Within HSE06, Ti_Hf-Nᵢ in m-hafnium dioxide (remark: a lower state of Ti_Hf–N_i(-4) may be missing; Ti_Hf–N_i can rearrange into a lower defect; N_i(-3) can rearrange into a lower defect; the host may rearrange around N_i(-3); N_i can rearrange into a lower defect) is found to have an E_bind (n-type limit, EF = Ec, positive = bound) of -0.61 eV.